{"compound": "Pd5In3", "space_group": "#55", "system": "structure optimized with r2SCAN, axes chosen so that b > a > c", "method": "r2SCAN meta-GGA", "ρ₀λ product along a (constant mean free path approximation) [×10⁻¹⁶ Ω m²]": 17.1, "resistivity–mean free path product for transport along b, constant-λ approximation [×10⁻¹⁶ Ω m²]": 16.7, "ρλ along the c axis at constant λ [×10⁻¹⁶ Ω m²]": 14.0, "ρλ product (constant mean free path, from the direction-averaged conductivity) [×10⁻¹⁶ Ω m²]": 15.8}
{"compound": "α-quartz silicon dioxide", "space_group": "#154", "system": "point defect N_i, charge 0, spin 1/2, about C1 symmetry, nucleus: Si with 4 O at 1.61 Å, 4.23 Å from the atom with the most spin", "method": "HSE06 hybrid DFT", "Voronoi spin population of the atom [electrons]": 0.000}
{"compound": "Dy-doped rutile TiO2 with 2 Dy replacing Ti and 1 O vacancy per 12 formula units", "system": "lowest-energy configuration in the search, zero-stress geometry, symmetry P1, a ≤ b along the parent rutile axes", "method": "r²SCAN+rVV10", "remark": "not checked against measurements; the rutile cell is partly reconstructed; the rutile cell can't hold a distortion that may lower it; the cell is polar, so this may be a frozen ferroelectric's response; undoped rutile TiO2 comes out much too soft; includes local shifts around the defects", "ionic polarization calculated from formal charges [μC cm⁻²]": 9.4}
{"compound": "fluorinated α-Al2O3(1-102), with 8.2 terminal F and 8.2 bridging F per nm²", "system": "surface F atom (bonded to Al; level with the surface's top heavy atom; one of 10 alike)", "method": "r²SCAN on r²SCAN+rVV10 geometries", "remark": "the surface is metastable, as it has a lower form", "Bader effective charge of fluorine in the ground state [e]": -0.82, "Bader charge of F with the core hole (hole charge included) [e]": 0.03}
{"compound": "clean Ru(0001) vs. methylated amorphous SiO2 as a proxy for SiOCH, with Si-CH3 and OH densities of 2.8 and 1.4 nm⁻²", "system": "initial uptake of bis(cyclopentadienyl)cobalt with no inhibitor, precursor pressure at the surface 10 Pa", "method": "transition-state theory on r²SCAN+rVV10 (no better than guessing on published processes)", "remark": "this method missed its lab check on sticking probabilities; first steps on ideal surfaces, not a film's selectivity; one patch of a glass that a learned potential made; the slab may have a lower form; this approach missed its lab check on selectivity; uptake on Ru(0001) may be too high", "orders of magnitude by which uptake on Ru(0001) is faster than on SiOCH at 150 °C": 11.0, "orders of magnitude by which uptake on Ru(0001) is faster than on SiOCH at 250 °C": 9.7, "orders of magnitude by which uptake on Ru(0001) is faster than on SiOCH at 350 °C": 8.8}
{"compound": "SiH3CH3* → CH3* + SiH3* over the Si-terminated (011) facet of PtSi (b < a < c)", "method": "rev-vdW-DF2", "remark": "this method missed its lab check", "E_a from the adsorbed reactant [eV]": 1.23, "TS energy vs. gas-phase reactant [eV]": 0.92}
{"compound": "interstitial F at the metastable form of the Σ5 (310)[001] symmetric tilt grain boundary in θ-CuAl2", "system": "A = 0.91 nm² per solute", "method": "RPBE", "remark": "not checked against measurements", "energy of the solute at its most stable segregation site minus that at an interstitial site in bulk CuAl2 [eV]": -0.66}
{"compound": "B1 magnesia", "system": "point defect C_Mg, 1E20 defects/cm3 of charge +2, C relaxes away from the ideal site, no phonon scattering by carriers, single-mode RTA, 300 K", "method": "r²SCAN + T-matrix and Boltzmann transport", "remark": "this method missed its lab check on dopants that give free carriers; the defect's scattering is probably a little low", "50% accumulation frequency of the lattice thermal conductivity [THz]": 4.9, "mean free path below which phonons carry 50% of the heat [nm]": 31}
{"compound": "reaction CH3N* → CH3* + N* on Si-terminated ZrSi2(021) (axes c < a < b)", "method": "rev-vdW-DF2", "remark": "this method missed its lab check", "E_a from the adsorbed reactant [eV]": 2.08}
{"compound": "adsorbed Mo cluster of size n = 6 on Mo(110)", "system": "most stable flat-lying geometry", "method": "r²SCAN+rVV10", "shortest Mo-Mo distance in the cluster [Å]": 2.49, "minimum distance to surface Mo atoms [Å]": 2.47, "Bader net charge on the supported cluster (positive = electron-deficient) [e]": -0.57, "total Hirshfeld spin moment of the cluster [μB]": 0.0, "E_adh (vs. isolated cluster at its as-adsorbed geometry, positive if bound) [eV]": 21.17}
{"compound": "PtSn4", "space_group": "#68", "system": "structure optimized with r2SCAN, axes chosen so that b > a > c", "method": "DFT (PBEsol)", "ballistic-limit conductance per cross-sectional area, current crossing the (001) plane [×10¹⁵ S/m²]": 0.341, "ballistic-limit conductance per cross-sectional area, current crossing the (100) plane [×10¹⁵ S/m²]": 0.323, "ballistic-limit conductance per cross-sectional area, current crossing the (010) plane [×10¹⁵ S/m²]": 0.312, "ballistic-limit conductance per cross-sectional area, current crossing the (110) plane [×10¹⁵ S/m²]": 0.328, "ballistic-limit conductance per cross-sectional area, current crossing the (101) plane [×10¹⁵ S/m²]": 0.338, "ballistic-limit conductance per cross-sectional area, current crossing the (011) plane [×10¹⁵ S/m²]": 0.349}
{"compound": "baddeleyite-type hafnium dioxide", "system": "H_i–La_Hf center, net magnetization 0 μB (q = 0), 1 μB (q = -1)", "method": "HISS", "remark": "one charge is never the lowest (negative U); the host also self-traps holes; such values missed their lab check", "full width at half maximum of the emission band at 0 K for hole capture at charge -1 [eV]": 0.55}
{"compound": "cleavage of iodine from surface-bound SiI2N(CH3)2, with SiIN(CH3)2 and I both staying adsorbed, on tetragonal WSi2(112) terminated by silicon", "method": "rev-vdW-DF2", "remark": "not checked against measurements", "reaction energy relative to isolated adsorbed species, without coadsorbate interactions [eV]": -0.27}
{"compound": "gaseous SeHMe", "system": "name: hydrido(methyl)selenium", "method": "ωB97M-V//ωB97X-D3(BJ)", "remark": "the ion is at best metastable", "C 2p character of the added electron's orbital in the dissociated anion [%]": 95, "root-mean-square radius of the orbital occupied by the excess electron in the dissociated anion [Å]": 1.3}
{"compound": "CH3CH2CH3 adsorbed on Sc/Si-terminated ScSi(010) (axes c < a < b)", "method": "r²SCAN+rVV10//rev-vdW-DF2", "remark": "the same calculation in rev-vdW-DF2 missed its lab check; the program warned about an electronic state", "chemisorption or physisorption energy (negative if bound) [eV]": -0.57, "E_form using CH4 gas and H2 gas as references [eV]": 0.94}
{"compound": "the gas-phase ligand exchange BBr3 + Zn(C2H5)2 → BBr2CH2CH3 + Zn(C2H5)Br", "method": "transition-state theory with Eckart tunneling on ωB97M-V//ωB97X-D3(BJ)", "remark": "not checked against measurements", "base-10 logarithm of the high-pressure-limit probability of reaction per collision at 100 °C": -7.3, "base-10 logarithm of the high-pressure-limit probability of reaction per collision at 200 °C": -7.1, "base-10 logarithm of the high-pressure-limit probability of reaction per collision at 300 °C": -6.9, "base-10 logarithm of the high-pressure-limit probability of reaction per collision at 400 °C": -6.8}
{"compound": "electron-induced dipolar dissociation of gaseous Mo(O2CH)2 into Mo(O2CH)⁺ and O2CH⁻", "method": "r²SCAN-D4//ωB97X-D3(BJ)", "remark": "not checked against measurements", "minimum energy thermochemically required for the reaction at 0 K [eV]": 8.75}
{"compound": "third transition state in the aqueous cleavage of the Si-O bond of Si(OH)3-OSiH3 (a cluster model of SiO2) by water (helped by HF)", "system": "3 further explicit waters, etchant at 1 mol/L, associative path; at this point: H transfer", "method": "ωB97M-V/SMD//B3LYP-D4", "bond order (Wiberg) of the Si–O linkage to the departing fragment": 0.43, "IAO charge on the central Si atom [e]": 1.87, "leaving-oxygen IAO charge [e]": -0.92}
{"compound": "splitting of surface-bound SiH4 into surface-bound SiH3 and H on the Ni/Si-terminated (111) face of NiSi already carrying 2.6 adsorbed silicon atoms per square nanometer", "system": "simulation cell of 1.16 nm² in the surface plane", "method": "r²SCAN+rVV10//rev-vdW-DF2", "remark": "the same calculation in rev-vdW-DF2 missed its lab check on clean surfaces' barriers", "E_a from the adsorbed reactant [eV]": 0.27, "E_a,rev (from separately adsorbed products) [eV]": 1.18, "TS energy vs. gas-phase reactant [eV]": 0.05}
{"compound": "Ag_W in a-W4N", "system": "unweighted average over sites", "method": "RPBE on r²SCAN geometries", "remark": "not checked against measurements; a learned potential made the glass", "E_sub (vs. bulk Ag and bulk W) [eV]": 1.73}
{"compound": "Hf0.5Zr0.5O2 + 6.25 at.% Ni (cation basis), orthorhombic Pbca, antipolar, with 3.12% of O sites empty to balance the dopant charge", "system": "unstressed, disorder represented by a single Hf15Zr15Ni2O62 quasirandom cell", "method": "DFT (PBEsol)", "remark": "not checked against measurements", "short lattice constant of the pseudocubic cell [Å]": 4.997, "middle pseudocubic lattice parameter [Å]": 5.073, "long-axis lattice parameter of the pseudocubic cell [Å]": 5.212}
{"compound": "clean (111) surface of platinum", "system": "one impact of a neutral 6.8 eV Xe atom, 45° off-normal incidence, aimed along a line 1.61 Å from one top-layer Pt atom and 1.20 Å from another, substrate temperature 0 K", "method": "r²SCAN molecular dynamics", "remark": "one trajectory, not a mean", "final kinetic energy E_k of the atoms left behind after a 439 fs simulation [eV]": 0.68, "increase in potential energy at the end of the 439 fs run [eV]": 1.11, "cumulative energy removed by heat-bath damping at the end of the run (t = 439 fs) [eV]": 0.78}
{"compound": "the reaction CCHCHO* + O* → CCHCO* + OH* on Co(0001)", "method": "r²SCAN+rVV10//rev-vdW-DF2", "remark": "not checked against measurements", "reaction energy relative to isolated adsorbed species, without coadsorbate interactions [eV]": 0.21}
{"compound": "gaseous VCp", "system": "name: (cyclopentadienyl)vanadium", "method": "ωB97X-D3(BJ)", "charge on the V atom from Hirshfeld population analysis (HPA) [e]": 0.08, "cyclopentadienyl Hirshfeld charge q(Cp) [e]": -0.09, "unpaired spin population on vanadium from Hirshfeld analysis": 3.77, "Cp spin population (Hirshfeld)": 0.24}